otherwise H-covered Si(001)-2×1, band of the Ge-Si stretch of SiH3 bonded to Ge (mixed with the motion of the slab's own bonds; one mode per cell) at the reacting site after the step Si2H6(g) → SiH3* + SiH3* (at neighbouring atoms of two dimers in one row (bare Si and bare Ge)), 2.4 nm² cell by PBEsol (remark: not checked against measurements; the product may have lower forms; less sure, as it couples to atoms that were held) → out-of-plane IR intensity per cell 0.0 km/mol
bare β-Si3N4(0001), band of the twist of CH2 bonded to C and N (mixed with the wag of CH2 bonded to C and N; the higher in wavenumber of 2 such; 3 modes per cell) at the reacting site after the step Hf(NEtMe)4 → Hf(NEtMe)3* + NEtMe*, 1.5 nm² cell by r²SCAN+rVV10 (remark: not checked against measurements; the product may have lower forms) → out-of-plane IR intensity per cell 1.1 km/mol
SiO2(101) (α-cristobalite, 4.9 single silanols/nm²), band of the antisymmetric deformation of CH3 bonded to C (2 modes per cell) at the reacting site after the step O-H* + Ru(EtCp)(dmpd) → O-Ru(EtCp)* + Hdmpd (dmpd = 2,4-dimethylpentadienyl), cell area 1.6 nm² by PBEsol (remark: not checked against measurements; the product may have lower forms) → out-of-plane IR intensity per cell 3.1 km/mol
hydroxylated monoclinic HfO2(-111), with 2.3 terminal OH and 2.3 bridging OH per nm², band of the bend of OH bonded to two Hf (the highest in wavenumber of 5 such; one mode per cell) at the reacting site after the step O-H* + HfBr4 → O-HfBr3* + HBr, 1.3 nm² cell by r²SCAN+rVV10 (remark: not checked against measurements; the product may have lower forms) → out-of-plane IR intensity per cell 0.7 km/mol
Ge(100)-(2×1), with one H on each dimer atom, band of the C-H stretch of CH3 bonded to N (the lower in wavenumber of 2 such; 2 modes per cell) at the reacting site after the step Ge-H* + SiMe3(NMe2) → Ge-NMe2* + SiHMe3, 1.3 nm² cell by PBEsol (remark: not checked against measurements; the product may have lower forms; rough, from few k-points) → infrared intensity per cell, sum of the two in-plane polarizations 310 km/mol